YInNHS2(0001) surface (R-3m) by DFT-r2SCAN → semilocal ionization energy 7.14 eV, depth of the conduction band minimum below the vacuum level in semilocal DFT 4.51 eV
BiSc2SbO8(010) surface (Imm2) by r²SCAN+rVV10 (remark: about 0.5 eV more on a face of like energy) → semilocal ionization energy 7.72 eV, depth of the conduction band minimum below the vacuum level in semilocal DFT 6.91 eV
Pb3Hf5Si8O32(100) surface (P-4m2) by r²SCAN+rVV10 → semilocal ionization energy 8.20 eV, depth of the conduction band minimum below the vacuum level in semilocal DFT 6.13 eV
HgTiTeO6(0001) surface (P312) by r²SCAN+rVV10 → semilocal ionization energy 7.12 eV, depth of the conduction band minimum below the vacuum level in semilocal DFT 5.44 eV
MgNiAl6V8O32(0001) surface (R3) by r²SCAN+rVV10 → semilocal ionization energy 9.27 eV, depth of the conduction band minimum below the vacuum level in semilocal DFT 7.93 eV
pyrochlore Sc2Si2O7(110) surface, against: GaAs by DFT-r2SCAN → semilocal ionization energy 6.79 eV, depth of the conduction band minimum below the vacuum level in semilocal DFT 2.47 eV
NaAgF4(010) surface (Cmc2_1) by r²SCAN+rVV10 → semilocal ionization energy 9.03 eV, depth of the conduction band minimum below the vacuum level in semilocal DFT 7.03 eV
Pb3Ti2SnO12 (P-1), (010) surface by r²SCAN+rVV10 → semilocal ionization energy 7.60 eV, depth of the conduction band minimum below the vacuum level in semilocal DFT 6.05 eV